DFT results

| crystal | space group | system | theory | remark | result |
|---|---|---|---|---|---|
| barium scandium oxide Ba5Sc6O14 | Cmc2_1 | substitutional cadmium on the scandium site (Cd_Sc) | the study of a defect in DD-RSH-CAM (with r²SCAN's lattice and size correction) | - | DD-RSH-CAM donor ionization energy 4.58 eV; defect acceptor ionization energy EA − EV from DD-RSH-CAM 2.26 eV; DD-RSH-CAM energy separation between the deepest defect level and the nearer of the VBM and CBM 2.26 eV |
| yttrium scandium oxide Y3ScO6 | Ia-3 | substitutional magnesium on the scandium site (Mg_Sc) | the study of a defect in DD-RSH-CAM (with r²SCAN's lattice and size correction) | - | DD-RSH-CAM donor ionization energy 4.86 eV; defect acceptor ionization energy EA − EV from DD-RSH-CAM 1.90 eV; DD-RSH-CAM energy separation between the deepest defect level and the nearer of the VBM and CBM 1.90 eV |
| magnesium indium tantalum oxide Mg2InTaO6 | R3 | oxygen vacancy (V_O) | the study of a defect in DD-RSH-CAM (with r²SCAN's lattice and size correction) | - | DD-RSH-CAM donor ionization energy 3.22 eV; DD-RSH-CAM energy separation between the deepest defect level and the nearer of the VBM and CBM 3.22 eV |
| Ag2CdSnSe3S | Cm | tin antisite on the silver site (Sn_Ag) | a hydrogen-like model (on r²SCAN+rVV10's band mass) | a hydrogen-like estimate | DD-RSH-CAM donor ionization energy 0.01 eV |
| ilmenite LN | - | native oxygen interstitial (O_i) | the study of a defect in DD-RSH-CAM (with r²SCAN's lattice and size correction) | - | DD-RSH-CAM donor ionization energy 4.44 eV; defect acceptor ionization energy EA − EV from DD-RSH-CAM 4.06 eV; DD-RSH-CAM energy separation between the deepest defect level and the nearer of the VBM and CBM 3.02 eV |
| InGeSe3 | P-31m | copper interstitial (Cu_i) | a hydrogen-like model (on r²SCAN+rVV10's band mass) | a hydrogen-like estimate | DD-RSH-CAM donor ionization energy 0.01 eV |
| ordered In0.25Ga0.75N | Cm | substitutional palladium on the indium site (Pd_In) | the study of a defect in DD-RSH-CAM (with r²SCAN's lattice and size correction) | - | DD-RSH-CAM donor ionization energy 1.60 eV; defect acceptor ionization energy EA − EV from DD-RSH-CAM 2.15 eV; DD-RSH-CAM energy separation between the deepest defect level and the nearer of the VBM and CBM 0.85 eV |
| orthorhombic bismuth triselenide | - | substitutional germanium on the bismuth site (Ge_Bi) | the study of a defect in DD-RSH-CAM (with r²SCAN+rVV10's lattice and size correction) | - | DD-RSH-CAM donor ionization energy 0.82 eV; defect acceptor ionization energy EA − EV from DD-RSH-CAM 0.75 eV; DD-RSH-CAM energy separation between the deepest defect level and the nearer of the VBM and CBM 0.75 eV |
| 6H-SiC | P63mc | interstitial F | the study of a defect in DD-RSH-CAM (with r²SCAN's lattice and size correction) | - | DD-RSH-CAM donor ionization energy 2.01 eV; defect acceptor ionization energy EA − EV from DD-RSH-CAM 1.13 eV; DD-RSH-CAM energy separation between the deepest defect level and the nearer of the VBM and CBM 1.13 eV |
| HoSeBr | Pmmn | substitutional sulfur on the bromine site (S_Br) | the study of a defect in DD-RSH-CAM (with r²SCAN+rVV10's lattice and size correction) | 4f levels left out | DD-RSH-CAM donor ionization energy 2.37 eV; defect acceptor ionization energy EA − EV from DD-RSH-CAM 1.49 eV; DD-RSH-CAM energy separation between the deepest defect level and the nearer of the VBM and CBM 1.49 eV |
| Ag2In2SiS6 | Cc | arsenic interstitial (As_i) | the study of a defect in DD-RSH-CAM (with r²SCAN's lattice and size correction) | - | DD-RSH-CAM donor ionization energy 1.32 eV; defect acceptor ionization energy EA − EV from DD-RSH-CAM 2.11 eV; DD-RSH-CAM energy separation between the deepest defect level and the nearer of the VBM and CBM 1.32 eV |
| CsDy5S8 | C2/m | Dy vacancy | the study of a defect in DD-RSH-CAM (with r²SCAN+rVV10's lattice and size correction) | 4f levels left out | DD-RSH-CAM donor ionization energy 1.89 eV; defect acceptor ionization energy EA − EV from DD-RSH-CAM 1.75 eV; DD-RSH-CAM energy separation between the deepest defect level and the nearer of the VBM and CBM 1.75 eV |
| strontium molybdenum oxide Sr3MoO6 | R-3 | substitutional silver on the strontium site (Ag_Sr) | the study of a defect in DD-RSH-CAM (with r²SCAN's lattice and size correction) | - | DD-RSH-CAM donor ionization energy 3.24 eV; defect acceptor ionization energy EA − EV from DD-RSH-CAM 2.33 eV; DD-RSH-CAM energy separation between the deepest defect level and the nearer of the VBM and CBM 2.33 eV |
| SnBrCl | Pnma | copper interstitial (Cu_i) | the study of a defect in DD-RSH-CAM (with r²SCAN+rVV10's lattice and size correction) | - | DD-RSH-CAM donor ionization energy 0.90 eV; defect acceptor ionization energy EA − EV from DD-RSH-CAM 3.03 eV; DD-RSH-CAM energy separation between the deepest defect level and the nearer of the VBM and CBM 1.47 eV |
| cristobalite-type boron arsenate | - | substitutional beryllium on the boron site (Be_B) | the study of a defect in DD-RSH-CAM (with r²SCAN's lattice and size correction) | - | DD-RSH-CAM donor ionization energy 7.92 eV; defect acceptor ionization energy EA − EV from DD-RSH-CAM 3.24 eV; DD-RSH-CAM energy separation between the deepest defect level and the nearer of the VBM and CBM 3.24 eV |
| ordered BeGe0.5Si0.5N2 | I-4 | beryllium antisite on the germanium site (Be_Ge) | the study of a defect in DD-RSH-CAM (with r²SCAN's lattice and size correction) | - | DD-RSH-CAM donor ionization energy 4.24 eV; defect acceptor ionization energy EA − EV from DD-RSH-CAM 1.51 eV; DD-RSH-CAM energy separation between the deepest defect level and the nearer of the VBM and CBM 2.33 eV |